Simulation summary

formula	case	method	remark	result
low-density amorphous InGaZnO4 (5.53 g/cm³)	Ga atom (bonded to 4 O; 3.86 Å from the defect) at an O vacancy holding one H (charge +1; as H on metal; the missing O was bonded to 2 In, 1 Ga and 1 Zn; nearest metals Ga at 1.7 Å, Zn at 2.0 Å, In at 2.6 Å, In at 2.9 Å and Ga at 3.2 Å)	DFT-r2SCAN	not checked against measurements; a learned potential made the glass; without the cell's charged background, about 0.2 eV higher per unit of positive charge; with the core hole its sign may differ	initial-state Ga 1s binding-energy shift (relative to its element's mean in the defect-free film) 0.03 eV; initial-state Ga 1s binding-energy shift (relative to the same atom without the defect) -0.12 eV
(001)-(2×1) surface of Si0.75Ge0.25 strained to silicon (−1.0%), hydrogen-terminated away from the reaction site	reaction Cl* + H* → HCl(g) (recombinative desorption) at the two atoms of one dimer (Si-Cl and Ge-H), 2.36 nm² cell	r²SCAN+rVV10	not checked against measurements; one random arrangement of the alloy	reaction energy (to the separated products) 2.66 eV
amorphous phase of In-Ga-Zn-O with 1:3:6 cation stoichiometry	O atom (bonded to 1 Ga and 2 Zn; 3.68 Å from the defect) at interstitial H (charge +1; as a hydroxyl; nearest metals Zn at 2.5 Å, Zn at 2.7 Å, In at 2.7 Å, Zn at 2.7 Å and Ga at 2.8 Å)	DFT-r2SCAN	such values missed their lab check; a learned potential made the glass; includes a lasting rearrangement of the glass	quadrupole coupling C_Q of ¹⁷O 3.45 MHz; field-gradient asymmetry η 0.49
V_O + 2 H near the amorphous SiO2/amorphous InGaZnO4 interface, model 2	0.5 Å into the amorphous SiO2 from interface 2	TASK	one site in one model; shallow levels aren't counted; the passivant doesn't stay bonded at the defect; includes a wider rearrangement of the stack	stable charge with the Fermi level at the VBM of amorphous InGaZnO4 4 e; stable charge with the Fermi level at the CBM of amorphous InGaZnO4 2 e
amorphous In-Ga-Zn oxide (In:Ga:Zn = 4:1:1)	In atom (bonded to 5 O; 3.82 Å from the defect) at an O vacancy (charge 0; the missing O was bonded to 4 In; nearest metals In at 1.7 Å, In at 1.9 Å, In at 2.4 Å, In at 2.7 Å and In at 3.5 Å)	DFT-r2SCAN	such values missed their lab check, which had only other elements; a learned potential made the glass	quadrupole coupling C_Q of ¹¹⁵In -119 MHz; field-gradient asymmetry η 0.88
the transition state in the aqueous cleavage of the Ge-Si bond of GeH3-SiH3 (a cluster model of SiGe) by HF2⁻	3 further explicit waters, etchant at 1 mol/L, direct path with no adduct; at this point: Ge-F forms, Ge-Si breaks and H transfer	ωB97M-V/SMD//B3LYP-D4	-	Ge-Si Wiberg bond order (bond to the leaving group) 0.26; intrinsic atomic orbital charge on the central Ge 0.76 e; intrinsic atomic orbital charge on the leaving Si -0.06 e; Ge-F Wiberg bond order (forming bond) 0.47
substitutional S on Si sites at the (110) twin boundary of MnP-type NiSi	substituting for Si 1.0 Å from the boundary plane, one solute atom per 0.68 nm²	DFT-r2SCAN	not checked against measurements	segregation energy from a substitutional site in bulk NiSi (negative if bound) -0.25 eV
isolated neutral Se–Os atom pair	lowest electronic state found, head-on collision, by centre-of-mass energy	scalar-relativistic r²SCAN	not checked against measurements; lacks spin-orbit coupling, which matters here	distance of closest approach (at 1 eV) 1.746 Å; distance of closest approach (at 3 eV) 1.690 Å; distance of closest approach (at 10 eV) 1.564 Å; distance of closest approach (at 30 eV) 1.386 Å; distance of closest approach (at 100 eV) 1.148 Å